ordered AlTe$_{0.25}$S$_{0.75}$ [Pm$\bar{3}$m] by PET-OMat-S (machine-learned potential) (remark: doubtful: the cell and its end members may not have kept one structure) => energy of mixing from AlTe and AlS in the Fm-3m structure 91.44 meV/atom